Relaxed structures from a DFT study of O on As's site at the As core of the 30° Shockley partial in AlAs (F-43m)

They can include metastable forms and reference structures, such as a clean host or a free molecule. Learned potentials proposed many of the starting structures, and made any amorphous part.

The defect in the dipole's cell (Al288As287O, charge +1), relaxed in r2SCAN:
576
Lattice="21.4726 -19.6914 0.9582 20.3661 19.6914 -0.876 0 0 16.0645" pbc="T T T"
As 12.518 9.406 -0.375
Al 14.85 10.221 -0.259
Al 28.769 10.279 -0.317
As 17.204 6.128 -0.205
As 24.183 6.142 -0.169
Al 19.528 6.946 -0.171
Al 26.487 6.976 -0.224
As 19.513 9.406 -0.189
As 26.469 9.429 -0.232
Al 21.834 10.228 -0.182
As 14.878 12.692 -0.241
As 21.845 12.686 -0.151
Al 17.214 13.506 -0.164
Al 24.163 13.514 -0.18
As 21.935 2.857 -0.086
Al 24.238 3.686 -0.107
As 17.279 15.971 -0.082
As 24.192 15.964 -0.104
Al 19.621 16.805 -0.054
As 12.782 -0.455 0.045
Al 22.05 0.401 0.037
Al 26.903 -2.876 0.239
Al 12.968 -2.893 0.262
As 29.341 -6.97 0.39
Al 10.708 -6.149 0.418
As 10.686 -3.708 0.384
As 31.687 -3.612 0.387
Al 31.667 -6.112 0.482
As 8.406 -6.972 0.593
Al 6.123 -2.856 0.733
Al 34.047 -2.858 0.804
As 6.25 -0.411 0.842
Al 3.99 0.419 0.911
As 41.276 -0.421 1.045
Al 38.98 0.418 1.099
As 34.249 -0.392 1.167
As 4.276 2.865 1.204
Al 6.672 3.577 1.276
As 6.682 6.07 1.369
Al 34.575 3.789 1.459
As 34.589 6.227 1.499
Al 9.008 6.904 1.556
Al 11.347 10.241 1.611
As 9.4 -0.494 1.745
As 11.439 2.814 1.689
As 32.258 3.049 1.663
As 13.706 6.132 1.714
Al 29.946 7.035 1.657
As 29.937 9.477 1.67
Al 13.746 3.668 1.798
Al 27.695 3.71 1.843
As 20.699 6.13 1.845
As 27.658 6.163 1.777
Al 16.032 6.949 1.791
Al 23.013 6.952 1.838
As 16.023 9.413 1.763
As 22.991 9.408 1.824
Al 18.35 10.227 1.817
Al 25.304 10.233 1.786
As 18.369 12.691 1.847
As 25.302 12.684 1.816
As 18.438 2.857 1.891
As 25.408 2.862 1.905
Al 20.756 3.673 1.908
Al 20.696 13.512 1.865
As 20.749 15.973 1.948
Al 23.076 16.811 1.926
As 16.227 -0.413 2.046
As 23.247 -0.425 2.047
As 30.121 -0.424 2.026
Al 11.616 0.367 2.043
Al 18.547 0.403 2.031
Al 25.545 0.408 2.027
Al 32.264 0.678 2.103
As 18.769 -16.814 2.188
Al 21.097 -15.988 2.157
As 21.152 -13.528 2.24
Al 21.139 -6.149 2.247
As 21.075 -3.692 2.176
Al 16.408 -2.864 2.189
Al 23.39 -2.881 2.187
Al 16.541 -12.671 2.296
Al 23.483 -12.718 2.252
As 23.497 -10.254 2.281
As 16.533 -10.222 2.319
Al 25.829 -9.452 2.328
Al 18.851 -9.414 2.278
As 18.822 -6.959 2.258
As 25.817 -6.983 2.301
Al 14.167 -6.14 2.329
As 14.113 -3.69 2.28
As 28.102 -3.694 2.285
Al 30.429 -2.867 2.338
Al 11.878 -9.385 2.436
As 11.849 -6.928 2.442
Al 28.142 -6.164 2.373
Al 9.512 -2.84 2.374
As 30.498 -10.3 2.473
As 32.841 -6.961 2.518
Al 7.242 -6.178 2.619
Al 35.185 -6.177 2.718
As 7.253 -3.742 2.685
As 35.243 -3.705 2.796
Al 37.603 -2.894 2.892
As 2.876 -0.418 2.945
Al 7.466 0.39 2.879
Al 0.58 0.415 3.007
As 37.822 -0.433 3.092
Al 35.551 0.416 3.155
As 7.807 2.815 3.338
As 35.684 2.882 3.422
Al 33.431 7.037 3.522
Al 10.176 3.576 3.621
As 10.181 6.066 3.601
As 12.514 9.41 3.645
Al 31.103 3.857 3.681
As 31.103 6.278 3.661
Al 12.507 6.929 3.698
Al 28.775 10.259 3.699
As 14.941 2.854 3.837
As 28.864 2.882 3.845
As 17.208 6.132 3.814
As 24.185 6.137 3.845
Al 19.531 6.948 3.847
Al 26.49 6.972 3.791
As 19.513 9.408 3.828
As 26.469 9.423 3.783
Al 14.848 10.226 3.76
Al 21.833 10.228 3.835
As 14.872 12.698 3.781
Al 24.161 13.513 3.838
As 21.937 2.855 3.926
Al 17.264 3.672 3.886
Al 24.239 3.682 3.907
As 21.844 12.688 3.866
Al 17.209 13.507 3.857
As 17.264 15.972 3.945
As 24.205 15.972 3.916
As 19.767 -0.418 4.035
Al 22.071 0.4 4.039
Al 28.954 0.42 4.023
Al 19.603 16.804 3.968
As 12.722 -0.423 4.147
As 26.681 -0.429 4.07
Al 15.05 0.402 4.055
As 22.239 -16.815 4.159
Al 17.632 -15.976 4.213
Al 24.58 -15.996 4.169
As 17.595 -3.689 4.192
As 24.574 -3.704 4.218
Al 19.9 -2.873 4.172
As 17.677 -13.517 4.288
As 24.639 -13.534 4.262
Al 26.984 -12.75 4.32
Al 19.999 -12.7 4.255
As 27.004 -10.273 4.345
As 20.006 -10.241 4.284
Al 15.374 -9.411 4.337
Al 22.33 -9.431 4.285
As 15.346 -6.963 4.319
As 22.308 -6.97 4.264
Al 24.633 -6.166 4.294
Al 17.656 -6.144 4.264
Al 12.931 -2.87 4.28
Al 26.892 -2.883 4.259
As 13.057 -10.215 4.412
As 29.343 -6.964 4.405
As 31.701 -3.615 4.401
Al 29.334 -9.449 4.455
Al 10.678 -6.106 4.463
Al 31.673 -6.115 4.496
As 10.615 -3.628 4.45
As 8.395 -6.987 4.607
Al 6.16 -2.9 4.731
Al 34.074 -2.881 4.801
As 6.359 -0.44 4.909
Al 4.058 0.414 4.967
As 41.229 -0.422 5.077
Al 38.941 0.421 5.138
Al 32.235 0.68 5.092
As 34.379 -0.431 5.156
As 4.258 2.872 5.224
Al 6.608 3.682 5.304
As 6.662 6.144 5.398
Al 34.588 3.789 5.45
As 34.59 6.23 5.513
As 32.279 3.031 5.646
Al 9.007 6.924 5.571
Al 11.348 10.252 5.63
As 11.394 2.787 5.713
As 13.693 6.116 5.732
Al 29.942 7.029 5.693
As 29.936 9.465 5.696
Al 13.733 3.648 5.812
Al 27.689 3.707 5.842
As 27.652 6.159 5.795
Al 16.025 6.94 5.807
As 16.018 9.406 5.778
As 22.989 9.405 5.84
Al 18.347 10.222 5.833
Al 25.301 10.223 5.801
As 25.293 12.672 5.835
As 18.458 2.86 5.908
As 25.402 2.859 5.923
Al 20.769 3.676 5.925
As 20.705 6.132 5.861
Al 23.017 6.951 5.853
As 18.366 12.685 5.862
Al 20.692 13.508 5.882
Al 23.064 16.808 5.94
As 16.315 -0.421 6.032
As 30.238 -0.383 6.016
Al 18.608 0.405 6.031
As 20.742 15.968 5.96
As 23.228 -0.428 6.076
Al 25.524 0.404 6.064
As 18.758 -16.811 6.208
Al 21.086 -15.984 6.175
As 21.072 -3.693 6.196
Al 16.429 -2.874 6.191
Al 23.387 -2.884 6.207
Al 11.643 0.379 6.236
As 21.149 -13.524 6.256
Al 16.543 -12.672 6.311
Al 23.478 -12.708 6.27
As 16.532 -10.223 6.339
As 23.497 -10.246 6.297
Al 18.85 -9.415 6.296
Al 25.831 -9.446 6.344
As 18.819 -6.959 6.277
As 25.822 -6.977 6.316
Al 14.18 -6.162 6.331
Al 21.137 -6.152 6.266
As 14.135 -3.711 6.255
As 28.117 -3.681 6.298
Al 30.444 -2.838 6.34
Al 11.89 -9.432 6.432
As 11.875 -6.992 6.415
Al 28.149 -6.155 6.389
As 30.499 -10.285 6.489
As 32.84 -6.953 6.539
Al 7.235 -6.211 6.639
Al 9.534 -3.004 6.597
Al 35.183 -6.165 6.742
As 7.23 -3.771 6.725
As 35.231 -3.689 6.831
Al 37.591 -2.88 6.92
As 2.85 -0.419 6.945
Al 0.567 0.419 7.007
Al 7.347 0.435 7.007
As 37.76 -0.413 7.139
As 9.528 -0.603 7.235
Al 35.474 0.471 7.225
As 7.776 2.855 7.327
As 35.668 2.917 7.448
Al 33.428 7.033 7.545
Al 10.164 3.595 7.648
As 10.174 6.079 7.616
Al 31.103 3.777 7.683
As 31.116 6.219 7.675
Al 12.505 6.931 7.714
As 12.514 9.412 7.66
Al 28.765 10.246 7.718
As 14.962 2.855 7.845
As 17.214 6.14 7.829
Al 26.484 6.961 7.811
As 19.513 9.409 7.845
As 26.462 9.411 7.801
Al 14.849 10.224 7.776
As 14.878 12.695 7.794
As 21.936 2.853 7.948
As 28.847 2.896 7.857
Al 17.277 3.683 7.897
Al 24.238 3.681 7.927
As 24.179 6.134 7.864
Al 19.536 6.951 7.863
Al 21.832 10.226 7.852
As 21.836 12.683 7.884
Al 17.215 13.508 7.873
Al 24.152 13.503 7.856
As 24.173 15.958 7.932
Al 29.024 0.457 7.993
As 17.279 15.973 7.955
Al 19.62 16.807 7.989
As 12.987 -0.465 8.121
As 19.748 -0.417 8.078
As 26.738 -0.419 8.071
Al 15.229 0.411 8.053
Al 22.055 0.398 8.07
As 22.228 -16.812 8.175
Al 17.631 -15.973 8.237
Al 24.564 -15.988 8.191
As 17.589 -3.689 8.214
As 24.582 -3.701 8.234
Al 19.897 -2.872 8.191
As 17.678 -13.515 8.307
As 24.633 -13.527 8.28
Al 20.002 -12.701 8.276
As 20.009 -10.241 8.301
Al 22.334 -9.432 8.306
As 15.337 -6.963 8.342
As 22.313 -6.97 8.281
Al 24.638 -6.166 8.312
Al 17.65 -6.145 8.284
Al 13.014 -2.924 8.283
Al 26.901 -2.877 8.271
Al 26.97 -12.726 8.359
As 26.999 -10.257 8.372
As 13.044 -10.21 8.447
Al 15.366 -9.414 8.356
As 29.341 -6.963 8.424
As 31.688 -3.608 8.42
Al 29.333 -9.447 8.477
Al 10.743 -6.297 8.476
Al 31.668 -6.108 8.516
As 10.777 -3.892 8.465
As 8.403 -7.011 8.622
Al 6.109 -2.904 8.75
Al 34.049 -2.856 8.837
As 6.156 -0.439 8.939
Al 3.92 0.432 9.011
As 41.281 -0.42 9.108
Al 38.984 0.418 9.146
As 34.251 -0.39 9.198
As 4.239 2.879 9.242
Al 6.601 3.668 9.329
As 6.658 6.131 9.423
Al 34.576 3.789 9.493
As 34.589 6.228 9.535
Al 9.004 6.912 9.598
Al 11.346 10.244 9.648
As 11.434 2.808 9.704
As 32.258 3.05 9.697
As 13.704 6.131 9.743
Al 29.945 7.029 9.694
As 29.937 9.47 9.712
As 9.592 -0.616 9.764
Al 13.751 3.668 9.816
As 27.656 6.16 9.813
Al 16.032 6.949 9.822
As 16.022 9.413 9.797
Al 25.305 10.23 9.818
As 25.304 12.68 9.846
As 18.447 2.858 9.93
As 25.408 2.861 9.94
Al 20.762 3.676 9.944
Al 27.695 3.707 9.878
As 20.702 6.132 9.88
Al 23.016 6.953 9.872
As 22.992 9.408 9.857
Al 18.351 10.228 9.851
As 18.371 12.692 9.882
Al 20.699 13.514 9.905
As 20.756 15.975 9.987
Al 23.085 16.813 9.975
As 16.286 -0.417 10.127
As 23.247 -0.426 10.084
As 30.12 -0.423 10.058
Al 11.782 0.385 10.053
Al 18.59 0.405 10.088
Al 25.545 0.406 10.062
Al 32.264 0.678 10.134
As 18.767 -16.813 10.226
Al 21.094 -15.988 10.202
As 21.076 -3.692 10.211
Al 16.439 -2.871 10.225
Al 23.391 -2.882 10.222
As 21.151 -13.527 10.278
Al 16.542 -12.672 10.33
Al 23.482 -12.718 10.299
As 23.497 -10.254 10.32
Al 18.851 -9.415 10.311
As 18.822 -6.96 10.292
As 25.816 -6.985 10.34
Al 21.14 -6.15 10.281
As 14.149 -3.713 10.304
As 28.1 -3.693 10.318
As 16.533 -10.223 10.354
Al 25.829 -9.454 10.378
Al 14.181 -6.163 10.364
Al 28.141 -6.164 10.409
Al 9.572 -3.009 10.391
Al 30.427 -2.866 10.371
As 30.497 -10.294 10.509
Al 11.889 -9.422 10.49
As 11.873 -6.977 10.52
As 32.84 -6.96 10.553
Al 7.246 -6.194 10.643
As 7.264 -3.755 10.703
Al 35.184 -6.177 10.753
As 35.242 -3.705 10.83
Al 7.512 0.361 10.848
Al 37.602 -2.895 10.929
As 2.9 -0.421 11.057
As 37.817 -0.433 11.13
Al 0.597 0.413 11.079
Al 35.548 0.416 11.189
As 7.823 2.789 11.304
As 35.684 2.882 11.457
As 10.182 6.046 11.63
Al 33.434 7.031 11.566
Al 10.178 3.551 11.661
Al 31.103 3.856 11.716
As 31.104 6.277 11.698
Al 12.503 6.914 11.733
As 12.513 9.398 11.678
Al 28.778 10.275 11.737
As 17.204 6.127 11.846
Al 26.493 6.98 11.826
As 26.473 9.434 11.818
Al 14.844 10.219 11.795
As 14.871 12.692 11.815
As 14.924 2.843 11.864
As 28.865 2.882 11.879
Al 17.254 3.667 11.918
Al 24.242 3.686 11.942
As 24.189 6.143 11.88
Al 19.529 6.948 11.881
As 19.517 9.409 11.861
Al 21.839 10.235 11.87
As 21.861 12.695 11.9
Al 17.207 13.503 11.892
Al 24.183 13.528 11.873
As 24.251 15.986 11.946
As 21.94 2.858 11.962
As 17.265 15.968 11.979
Al 19.605 16.8 12.005
As 19.779 -0.418 12.095
As 26.681 -0.428 12.104
Al 15.042 0.396 12.102
Al 22.08 0.403 12.083
Al 28.954 0.42 12.057
As 22.243 -16.816 12.204
Al 24.588 -16.007 12.234
As 17.602 -3.692 12.237
Al 19.906 -2.873 12.211
As 12.704 -0.443 12.194
Al 17.631 -15.975 12.25
As 17.676 -13.516 12.324
As 24.641 -13.543 12.311
Al 19.998 -12.7 12.292
As 20.005 -10.24 12.319
Al 22.329 -9.431 12.322
As 22.308 -6.97 12.299
Al 24.632 -6.166 12.331
Al 17.66 -6.146 12.302
As 24.574 -3.704 12.253
Al 12.963 -2.883 12.283
Al 26.891 -2.882 12.293
Al 26.987 -12.765 12.404
As 27.005 -10.285 12.4
Al 15.376 -9.412 12.375
As 15.351 -6.963 12.364
As 29.341 -6.967 12.44
As 31.699 -3.616 12.434
As 13.063 -10.223 12.47
Al 29.332 -9.452 12.495
Al 10.684 -6.102 12.516
Al 31.67 -6.117 12.531
As 10.646 -3.614 12.502
As 8.399 -6.965 12.646
Al 34.07 -2.883 12.834
Al 6.212 -2.849 12.76
As 6.623 -0.435 13.023
Al 4.241 0.374 13.038
As 41.22 -0.427 13.121
Al 32.232 0.679 13.124
As 34.373 -0.433 13.188
Al 38.936 0.421 13.175
As 4.313 2.84 13.262
Al 6.696 3.543 13.377
Al 34.587 3.786 13.486
As 6.695 6.045 13.452
As 34.592 6.225 13.552
Al 9.013 6.903 13.607
As 11.318 2.643 13.747
As 32.279 3.03 13.68
Al 29.943 7.039 13.727
As 29.937 9.478 13.731
Al 11.346 10.243 13.661
Al 13.671 3.564 13.842
As 13.666 6.056 13.761
As 27.655 6.166 13.828
Al 16.001 6.909 13.837
As 16.009 9.382 13.81
Al 25.323 10.265 13.834
As 18.449 2.861 13.941
Al 27.691 3.713 13.875
As 20.709 6.139 13.894
Al 23.023 6.966 13.885
As 23.009 9.426 13.872
Al 18.34 10.211 13.865
As 18.368 12.677 13.893
As 25.344 12.728 13.868
Al 20.696 13.505 13.913
As 30.237 -0.385 14.048
As 25.405 2.862 13.957
Al 20.765 3.68 13.957
As 20.757 15.966 13.989
Al 23.086 16.804 13.965
As 16.28 -0.421 14.085
As 23.235 -0.425 14.116
Al 18.584 0.407 14.074
Al 25.529 0.408 14.099
As 18.76 -16.811 14.244
Al 21.09 -15.986 14.216
As 21.074 -3.693 14.234
Al 16.417 -2.874 14.229
Al 23.388 -2.881 14.243
Al 11.304 0.145 14.193
As 21.148 -13.526 14.292
Al 16.542 -12.671 14.346
Al 23.478 -12.712 14.311
As 23.497 -10.249 14.333
Al 18.851 -9.414 14.331
As 18.821 -6.959 14.315
Al 21.138 -6.15 14.301
As 14.12 -3.695 14.301
As 28.116 -3.682 14.331
As 16.533 -10.221 14.376
Al 25.831 -9.449 14.387
As 25.821 -6.979 14.352
Al 28.148 -6.156 14.423
Al 14.179 -6.144 14.368
Al 30.443 -2.839 14.373
As 30.499 -10.301 14.521
Al 11.886 -9.407 14.478
As 11.87 -6.96 14.473
Al 9.598 -2.61 14.532
O 9.681 -0.739 14.487
As 32.838 -6.96 14.57
Al 7.292 -6.102 14.679
Al 35.18 -6.169 14.773
As 7.336 -3.628 14.763
As 35.228 -3.693 14.863
As 2.885 -0.426 14.943
Al 37.588 -2.884 14.95
Al 0.596 0.418 15.022
As 37.749 -0.416 15.168
Al 8.116 0.088 15.263
Al 35.467 0.469 15.257
As 7.925 2.643 15.386
As 35.667 2.914 15.481
As 10.193 6.074 15.644
Al 33.428 7.038 15.577
Al 10.195 3.594 15.692
Al 31.103 3.779 15.714
As 31.118 6.222 15.706
Al 12.514 6.925 15.743
As 14.929 2.845 15.877
As 28.848 2.898 15.889
Al 17.253 3.67 15.925
Al 29.027 0.459 16.026
As 19.741 -0.416 16.108
As 26.742 -0.418 16.105
Al 15.074 0.395 16.053
As 22.252 -16.815 16.204
Al 24.6 -16.008 16.22
Al 19.888 -2.871 16.225
Al 17.628 -15.973 16.269
As 17.676 -13.515 16.34
As 24.645 -13.543 16.308
Al 19.999 -12.7 16.307
As 20.009 -10.241 16.334
Al 22.332 -9.43 16.337
As 22.313 -6.969 16.314
Al 24.638 -6.162 16.343
Al 17.647 -6.14 16.318
As 17.579 -3.685 16.252
As 24.584 -3.698 16.266
Al 26.992 -12.764 16.386
As 27.006 -10.284 16.401
Al 15.365 -9.404 16.39
As 15.333 -6.952 16.379
As 13.045 -10.203 16.479
Al 29.333 -9.456 16.506
